Computed values

At the HSE06 level, double perovskite Pr2MgIrO6 (remark: 4f levels left out) shows a calculated least direct gap of 1.42 eV. According to r2SCAN, Cu2Ag2Au5 (C2/m) has a mean Bader charge (Cu) of 0.37 e, a mean Bader charge (Ag) of 0.18 e and a mean Bader charge (Au) of -0.22 e.